Formula; Symmetry; Functional; Result
MgZnAsI; R-3m; DFT (LDA); CBM effective mass 0.30 m0
ZnAlPSe; R3m; DFT (r2SCAN); hole conductivity effective mass (directional harmonic mean) 0.336 m0